First-principles data

HSE06 on r2SCAN geometries predicts that an In atom (bonded to 7 O; 3.88 Å from the defect) at interstitial H (charge -1; as H on metal; nearest metals Ga at 1.6 Å, Ga at 2.9 Å, In at 2.9 Å, In at 3.0 Å and Ga at 3.2 Å) in non-crystalline In-Ga oxide of metal composition In:Ga = 3:1 (remark: such values missed their lab check, which had only other elements; a learned potential made the glass; usually not the lowest form at this charge) has a ¹¹⁵In NQCC (C_Q) of 204 MHz.
optB88-vdW//rev-vdW-DF2 predicts that AlCpCl2 adsorbed on Al/Cu-terminated θ-CuAl2(101) (remark: the same calculation in rev-vdW-DF2 missed its lab check) has an Ead (negative = bound) of -1.74 eV and a formation energy (reference phases: Al(s), CH4(g), HCl(g), H2(g)) of 1.68 eV.
r2SCAN + T-matrix and Boltzmann transport gives substitutional Au on the Si site (Au_Si) in zinc-blende Ge0.5Si0.5 (ordered model, q = +1, n_def = 1×10²⁰ cm⁻³, T = 300 K, BTE-RTA without phonon-carrier scattering) (remark: this method missed its lab check on dopants that give free carriers; rough, as its electronic state depends on the k-points; the real, disordered material conducts heat much less well; sensitive to a small gap between the defect's levels) a phonon frequency at 50% cumulative lattice thermal conductivity of 3.1 THz and a MFP at the 50% point of the phonon thermal conductivity accumulation function of 30 nm.
harmonic transition-state theory on rev-vdW-DF2 predicts that the dissociation step *COH → *OH + *C on the (110) facet of RuAl terminated by both Al and Ru (remark: this method missed its lab check on barriers) has a log10 of the rate constant of the forward reaction in s⁻¹ at 200 °C of 3.9, a log10 of the rate constant of the forward reaction in s⁻¹ at 300 °C of 5.5, a log10 of the rate constant of the forward reaction in s⁻¹ at 400 °C of 6.5 and a log10(k_rev/s⁻¹) at 300 °C, per site at unit coverages of 0.7.
r2SCAN+rVV10 on rescaled PBEsol geometries predicts that the (701) surface of Pt (Fm-3m) (unreconstructed, vicinal to (100)) (remark: not checked against measurements) has a vacuum work function of 5.68 eV. In the lab, Pt (fcc, Fm-3m) shows a work function of 5.65 eV (polycrystal).
DFT-r2SCAN gives interstitial La (La_i) diffusion in ZB InP (path: the lowest for long-range travel, charge +3) (remark: a rival form or path lies close; this method missed its lab check) a lowest principal value of the migration dipole tensor, P_saddle − ⟨P_ground⟩ with the ground state averaged over its orientations (positive when it dilates the lattice) of -5.0 eV, a ΔP2 (ΔP1 ≤ ΔP2 ≤ ΔP3), principal values of the saddle-point elastic dipole minus the orientation-averaged ground-state dipole, positive = expansive of -2.3 eV and a maximum eigenvalue of the elastic dipole difference P_saddle − ⟨Pgs⟩, with ⟨ ⟩ the average over orientations (positive = expansive) of -0.4 eV.
r2SCAN with HSE06 band edges predicts that Co in an interstitial position (Co_i) in orthorhombic ordered Mg0.5Zn0.5O (Pmc21) (ordered alloy, chemical potentials referenced to the elemental phases) (remark: a lower state may be missing; an unsure finite-size correction; not checked against measurements) has a formation energy with the Fermi level at midgap of 2.03 eV and a lowest-formation-energy charge state at midgap of 2 e.
ωB97M-V//r2SCAN+rVV10 with a CCSD(T) cluster correction predicts that the etch step (*O)2Si(OH)2 + HF(g) + H2O(g) → (*O)SiF(OH)2 + *OH + H2O(g) (HF breaking the Si-O back bond, with H2O as the proton's relay) on amorphous SiO2 with a surface OH concentration of 4.1 × 10¹⁴ cm⁻² (site with one Si atom initially bonded to four O atoms (1.60, 1.63, 1.64, 1.64 Å), 1.45 nm² surface cell) (remark: r2SCAN+rVV10 missed its lab check on barriers; a better way to the gas may need less; one patch of a glass that a learned potential made; one site of one small amorphous model; the surface is metastable, as it has a lower form) has a highest overall barrier between any state and a later state, with the desorption step counted of 0.92 eV.
r2SCAN on r2SCAN+rVV10 geometries gives the reaction Sn-O + NH3 → Sn-NH2 + H-O of one molecule with one Sn-O bond in non-crystalline SnO2 (representative scissile bond of 2.07 Å, attacked Sn center 5-fold coordinated by O, departing O 3-fold by Sn, angled 113° and 128° from that bond) (remark: not checked against measurements; a learned potential made the glass; other bonds change too; the search is unsure in glasses with a metal; includes a lasting rearrangement of the glass) an energy of the unreacted molecule adjacent to the bond vs. the isolated molecule and guest-free glass of 2.00 eV.
PBEsol on r2SCAN geometries predicts that Ge migration by the vacancy mechanism in MoC (P-6m2) (on C's site, paired with a vacancy of C) (remark: the same calculation in r2SCAN missed its lab check) has an extrinsic diffusion activation energy (fixed vacancy concentration) of 2.50 eV.
BEEF-vdW on rev-vdW-DF2 geometries gives an ordered monolayer of C6H6O (R-OH → RO* + H*, R = phenyl, H* on a surface anion) on bare wurtzite ZnO(10-10) (remark: not checked against measurements; a small difference, which magnifies errors) an energy change per molecule added on taking the packing density from 2.39 to 2.98 per nm² (negative if energy is released) of -1.8 eV and an energy change per molecule added on taking the packing density from 2.98 to 3.98 per nm² (negative if energy is released) of -0.5 eV.
LAK on r2SCAN geometries gives a Zn atom (neighbours O at 1.93, 1.96 and 1.96 Å; H at 1.84 Å; nearest metal In at 3.09 Å; 1.84 Å from the defect) at an O vacancy holding one H (charge +1; as H on metal; the missing O was bonded to 1 In and 3 Zn; nearest metals In at 1.8 Å, Zn at 2.1 Å, Zn at 2.2 Å, Zn at 2.2 Å and In at 3.3 Å) in non-crystalline In-Zn oxide of metal composition In:Zn = 1:3 (remark: such values missed their lab check; a learned potential made the glass) a ⁶⁷Zn NMR quadrupolar coupling parameter C_Q of 25.5 MHz and a quadrupolar asymmetry of 0.35.
rev-vdW-DF2 predicts that the band of the bend of SiH bonded to three Si (2 modes per cell) beside the reacting site before the step SbH3(g) → SbH2* + H* (at two bonded surface atoms (bare Si and bare Si)) on otherwise H-terminated Si(110) (cell area 1.3 nm²) has a harmonic freq. (intensity-weighted avg.) of 601 cm-1.
DFT-HSE06 predicts that a defect pair of substitutional F on the O site and substitutional F on the O site (F_O–F_O) in wurtzite BeO (lowest formation energy configuration for each q) (remark: not checked against measurements) has a lowest principal value of the defect elastic dipole, q = -2, Fermi energy at the valence-band maximum (expansion positive) of 16.0 eV, a second-largest principal value of the elastic dipole tensor Pij at q = -2 with the Fermi level at the valence band edge (positive sign for expansion) of 17.9 eV and a largest eigenvalue of the defect force-dipole tensor at charge -2, with the Fermi level at the valence band edge (positive when the defect expands the lattice) of 42.6 eV.
r2SCAN+rVV10 gives the etch step (*Ge)2(*GeF)GeF + NH3(g) → (*Ge)2(*GeF)Ge(NH2) + HF(g) (NH3 replacing F) on Ge(100)-(2×1), with one F on each dimer atom (1.28 nm² cell) (remark: not checked against measurements) an E_ads of the reactant (negative if bound) of -0.94 eV, a net energy change from isolated reactants to isolated products of 0.24 eV, a ΔEr for the most favorable site identified (isolated reactants → isolated products) of 0.18 eV, a ΔE_rxn from isolated reactants to adsorbed products (before desorption) of -0.49 eV and an energy required to desorb the volatile reaction product of 0.74 eV.
RPBE on rescaled r2SCAN geometries predicts that He trapped at a vacancy of Ti in Ti2AlC (P63/mmc) (He next to 3 Ti, one Al atom moved from its own site to a site of Ti, including the vacancy's formation, He taken from He gas, removed Ti referred to the pure element) (remark: not checked against measurements) has a solution energy E_sol excluding zero-point energy of 4.97 eV and an energy of solution corrected for zero-point vibrations using r2SCAN frequencies of 5.03 eV.